DFT results

We ran r2SCAN on ZnH4C4O4 (C2) and found that its static εr is 4. When RbGaCr2O8 (C2/m, No. 12) is calculated with r2SCAN, the static εr is 7. We ran r2SCAN+rVV10 and HSE06 on Mn2PtS6 (C2/m) and found that its static εr is 16. We ran r2SCAN and r2SCAN+rVV10 on Ba5Sb4 (Cmce, No. 64) and found that its static εr is 18. We ran r2SCAN on Sr2RhSbO6 (P21/c) and found that its static εr is 15. When BaTi2F10 (C2/c, No. 15) is calculated with r2SCAN, the static εr is 10. When Ba2SrAl2As4 (C2/m, No. 12) is calculated with r2SCAN and r2SCAN+rVV10, the static εr is 17. We ran r2SCAN on ordered Ba0.5Sr0.5O (R-3m, No. 166) and found that its static εr is 29. When Cu3Mo2O9 (P-1, No. 2) is calculated with r2SCAN and PBEsol+U, the static εr is 8. When CuAlSiSe4 (I-4, No. 82) is calculated with r2SCAN, the static εr is 9. We ran r2SCAN on Ag2PbGeS4 (Ama2) and found that its static εr is 27. We ran r2SCAN on BaGa2Si2O8 (C2/c, No. 15) and found that its static εr is 8. In the lab, BaGa2Si2O8 (phase not stated) shows a static permittivity of 7.6 (ceramic, microwave frequency). When SmSnF7 (P21/c) is calculated with r2SCAN, the static εr is 6. When BaNd2O4 (Pnma) is calculated with r2SCAN, the static εr is 23. When In2TeSe4 (I4/m, No. 87) is calculated with r2SCAN and r2SCAN+rVV10, the static εr is 18. When MgNiPdF6 (P42nm) is calculated with r2SCAN+U and HSE06, the static εr is 5.